Calculated properties

Crystal, Space group, System, Functional, Result
selenium(IV) oxide, Pmc2₁, -1.5% (100) biaxial strain, MACE-MPA-0+D3(BJ) (machine-learned potential), strain energy 1.023 meV atom⁻¹; mean in-plane stress (negative in compression) -0.780 GPa
silicon carbide, P3m1, -1% (112̄0) biaxial strain, MACE-MPA-0 (machine-learned potential), strain energy 3.491 meV atom⁻¹; mean in-plane stress (negative in compression) -5.384 GPa
SnGe₂SSe₅, Cm, +0.8% (001) biaxial strain, r2SCAN+D3(BJ), strain energy 1.420 meV atom⁻¹; mean in-plane stress (negative in compression) 1.242 GPa
CuHg₂InS₄, Cm, "-3.6% equibiaxial strain in (100), other strain components zero", PBEsol, strain energy 28.23 meV atom⁻¹; mean in-plane stress (negative in compression) -5.620 GPa
alpha-tellurium dioxide, -, "uniaxial ε_[001] = +2%, ε_⊥ = 0", LDA, strain energy 2.005 meV atom⁻¹; σ_uniaxial (tensile > 0) 2.740 GPa
Hg₆ZnCd₅Se₄Te₈, Fmm2, sheared by +2.4% between the [100] and [010] axes, Stillinger-Weber (force field), strain energy 0.864 meV atom⁻¹; shear stress component 0.368 GPa
PbSnMgTe₃, Imm2, +2% (100) biaxial strain, r2SCAN, strain energy 6.185 meV atom⁻¹; mean in-plane stress (negative in compression) 1.541 GPa
ZnHg₄Se₂Te₃, I4̄m2, +0.5% (001) biaxial strain, Stillinger-Weber (force field), strain energy 0.269 meV atom⁻¹; mean in-plane stress (negative in compression) 0.284 GPa